Simulation summary

crystal & system & method & remark & energy relative to AbBcBbA BcCaCcB stacking [meV per unit cell] & interlayer spacing between the facing atomic planes [Å] \\
\hline
bilayer of MoSiGeN4 (N-Ge-N-Mo-N-Si-N from the bottom) on MoSiGeN4 (N-Si-N-Mo-N-Ge-N from the bottom) midway between AbBcBbA BcCaCcB and AbBcBbA CaAbAaC stacking & site letters run upward through the stack, cations lowercase and anions uppercase & rev-vdW-DF2 & not checked against measurements & 12.02 & 2.980 \\